DFT results

LAK on r2SCAN geometries predicts that an In atom (neighbours O at 2.05, 2.15, 2.21, 2.23 and 2.56 Å; nearest metal Zn at 3.14 Å; 1.99 Å from the defect) with the most spin in its sphere at an O vacancy (charge +1; the missing O was bonded to 2 In and 1 Zn; nearest metals Zn at 1.9 Å, In at 2.0 Å, In at 2.0 Å, Ga at 3.3 Å and Zn at 3.6 Å) in melt-quenched amorphous InGaZnO4 (quench rate 3 K/ps) (remark: not checked against measurements; a learned potential made the glass; the isotropic part lacks core polarization; this form is never the stable one in HSE06) has an A_iso(¹¹⁵In) of 1342 MHz, an A_min(¹¹⁵In) (hyperfine principal value of smallest magnitude) of 1296 MHz, a ¹¹⁵In HFCC (intermediate-magnitude principal component) of 1301 MHz and a ¹¹⁵In HFCC (largest-magnitude principal component) of 1428 MHz.